{"formula": "RuAl", "sg": "Pm-3m", "case": "Si on Al's site at the top of the slip by [001] on (110)", "xc": "r2SCAN", "remark": "this method probably overstates the magnetism", "Q_Bader(Si), site nearest the fault plane [e]": 0.70, "nearest-neighbor distance of Si on the site nearest the fault plane [Å]": 2.357, "Bader charge on Si in the bulk-like region far from the fault [e]": 0.59, "d_NN(Si) far from the fault [Å]": 2.515}
{"formula": "Si(111), with one F on each top Si atom", "case": "surface Si atom (bonded to F and 3 Si; 1.6 Å below the surface's top heavy atom; one of 9 alike)", "xc": "r²SCAN on r²SCAN+rVV10 geometries", "remark": "an idealized termination", "ground-state q_Bader(Si) [e]": 0.75, "Bader charge on Si in the core-hole state, including the charge of the hole [e]": -0.30}
{"formula": "CoSi2(111) (bare, Si-Co-Si termination)", "case": "surface Si atom (bonded to 3 Co and 2 Si, and to C and W of the adsorbate; 0.1 Å below the adsorbate-free surface's top heavy atom) beside intact adsorbed W(CO)6, coverage 0.91 per nm²", "xc": "r²SCAN on r²SCAN+rVV10 geometries", "remark": "partly dissociated, with a bond stretched by over 18%; at best metastable, as a reacted form is lower", "ground-state q_Bader(Si) [e]": 0.77, "Bader charge on Si in the core-hole state, including the charge of the hole [e]": -0.25}
{"formula": "beta-Si3N4 (0001) (clean surface)", "case": "surface Si atom (bonded to 3 N, and to C of the adsorbate; 0.3 Å below the adsorbate-free surface's top heavy atom; one of 2 alike) beside intact adsorbed AlMe3, coverage 0.67 per nm²", "xc": "r²SCAN on r²SCAN+rVV10 geometries", "remark": "the surface is metastable, as it has a lower form; at best metastable, as a reacted form is lower", "ground-state q_Bader(Si) [e]": 2.99, "Bader charge on Si in the core-hole state, including the charge of the hole [e]": 2.70, "max–min spread in initial-state Si 2p3/2 chemical shifts among like atoms [eV]": 0.28}
{"formula": "4H-SiC", "case": "Hf substitutional on Si (Hf_Si), 4H polytype, charge 0, on the Si site with 4 C at 1.88 to 1.89 Å, atom: Si with 4 C at 1.88 to 1.92 Å, 4.9 Å from the defect", "xc": "r2SCAN", "Si Bader charge q (ground state) [e]": 2.72, "Bader charge difference Δq of Si (defective minus pristine crystal) [e]": -0.02}
{"formula": "clean NiSi(010) surface (indexed in Pnma with b as the shortest axis)", "case": "surface Si atom (bonded to 4 Ni and Si, and to N of the adsorbate; level with the adsorbate-free surface's top heavy atom) beside intact adsorbed NH3, coverage 0.89 per nm²", "xc": "r²SCAN on r²SCAN+rVV10 geometries", "remark": "the thin slab distorts; the surface is metastable, as it has a lower form", "ground-state q_Bader(Si) [e]": 0.72, "Bader charge on Si in the core-hole state, including the charge of the hole [e]": -0.02}
{"formula": "clean C54 TiSi2(001) surface", "case": "surface Si atom (bonded to Si and 4 Ti, and to Si of the adsorbate; 0.2 Å above the adsorbate-free surface's top heavy atom) beside intact adsorbed SiH2(NEt2)2, coverage 0.64 per nm²", "xc": "r²SCAN on r²SCAN+rVV10 geometries", "remark": "the thin slab distorts; the surface is metastable, as it has a lower form; partly dissociated, with a bond stretched by over 18%", "ground-state q_Bader(Si) [e]": -0.47, "Bader charge on Si in the core-hole state, including the charge of the hole [e]": -1.21}
{"formula": "bixbyite In2O3", "sg": "Ia-3", "case": "N on O's site next to Si on In's site, charge 0, on the In site with 6 O at 2.13 to 2.23 Å, atom: Si with 3 O at 1.71 to 1.72 Å and 1 N at 1.72 Å, part of the defect", "xc": "r2SCAN", "Si Bader charge q (ground state) [e]": 3.12}
{"formula": "dehydrated a-SiO2 (strained, exposed Si sites, 1.4 free OH nm⁻²)", "case": "Si atom (in C6H15O3Si; bonded to 3 O, and to O of the surface) of reacted Si(OEt)4 (split into C6H15O3Si (on O) and C2H5O (on Si)), coverage 0.69 per nm²", "xc": "r²SCAN on r²SCAN+rVV10 geometries", "remark": "one small patch, and a learned potential made the glass; the surface is metastable, as it has a lower form; other products may be lower", "ground-state q_Bader(Si) [e]": 3.21, "Bader charge on Si in the core-hole state, including the charge of the hole [e]": 3.44, "gain in QTAIM electron population of the adsorbate due to the core hole (exaggerates the charge transfer)": 0.22}
{"formula": "pristine surface of amorphous InGaZnO4", "case": "Si atom (bonded to H and 3 N, and to O of the surface) of intact adsorbed SiH(NMe2)3, coverage 0.86 per nm²", "xc": "r²SCAN on r²SCAN+rVV10 geometries", "remark": "one small patch, and a learned potential made the glass; at best metastable, as a reacted form is lower; a bond of the surface opens", "ground-state q_Bader(Si) [e]": 2.97, "Bader charge on Si in the core-hole state, including the charge of the hole [e]": 2.64, "gain in QTAIM electron population of the adsorbate due to the core hole (exaggerates the charge transfer)": 0.29}
{"formula": "clean Mo(110)", "case": "Si atom (in SiH3; bonded to 3 H, and to 3 Mo of the surface) of the adsorbed product of the step SiH3(NiPr2) → SiH3* + NiPr2*, coverage 0.89 per nm²", "xc": "r²SCAN on r²SCAN+rVV10 geometries", "remark": "the product may have lower forms", "ground-state q_Bader(Si) [e]": 1.13, "Bader charge on Si in the core-hole state, including the charge of the hole [e]": 0.15, "gain in QTAIM electron population of the adsorbate due to the core hole (exaggerates the charge transfer)": 1.10}
{"formula": "clean Cu(111)", "case": "Si atom (in C2H6Si; bonded to 2 C, and to 3 Cu of the surface) of the adsorbed product of the step SiMe3* → SiMe2* + Me* (earlier: SiMe3(NMe2) dissociates at its bond to NMe2), coverage 1.14 per nm²", "xc": "r²SCAN on r²SCAN+rVV10 geometries", "remark": "the product may have lower forms", "ground-state q_Bader(Si) [e]": 1.60, "Bader charge on Si in the core-hole state, including the charge of the hole [e]": 0.58, "gain in QTAIM electron population of the adsorbate due to the core hole (exaggerates the charge transfer)": 1.39}
{"formula": "bare monoclinic ZrO2(-111)", "case": "Si atom (in C3H9Si; bonded to 3 C, and to O of the surface) of reacted SiMe3(NHSiMe3) (split into C3H9Si (on O) and C3H10NSi (on Zr)), coverage 0.75 per nm²", "xc": "r²SCAN on r²SCAN+rVV10 geometries", "remark": "other products may be lower", "ground-state q_Bader(Si) [e]": 2.90, "Bader charge on Si in the core-hole state, including the charge of the hole [e]": 2.26, "gain in QTAIM electron population of the adsorbate due to the core hole (exaggerates the charge transfer)": 0.25}
{"formula": "gaseous (3-aminopropyl)triethoxysilane (APTES)", "case": "Si atom (bonded to 3 O and C), isolated molecule", "xc": "r²SCAN on r²SCAN+rVV10 geometries", "ground-state q_Bader(Si) [e]": 3.10, "Bader charge on Si in the core-hole state, including the charge of the hole [e]": 2.92}
{"formula": "HfZrO4", "sg": "Pc", "case": "Si-F pair (Si_Hf–F_O), polar orthorhombic phase, Hf and Zr in alternate (001) planes, charge +1, on the O site with 2 Hf at 2.04 to 2.13 Å and 1 Zr at 2.17 Å, atom: Si with 4 O at 1.62 to 1.71 Å and 1 Zr at 2.93 Å, part of the defect", "xc": "r2SCAN", "Si Bader charge q (ground state) [e]": 3.17}
{"formula": "clean W(110)", "case": "Si atom (in C3H9Si; bonded to 3 C, and to 3 W of the surface) of reacted SiHMe3 (split into C3H9Si (on W) and H (on W)), coverage 0.88 per nm²", "xc": "r²SCAN on r²SCAN+rVV10 geometries", "remark": "other products may be lower", "ground-state q_Bader(Si) [e]": 1.78, "Bader charge on Si in the core-hole state, including the charge of the hole [e]": 0.92, "gain in QTAIM electron population of the adsorbate due to the core hole (exaggerates the charge transfer)": 0.88}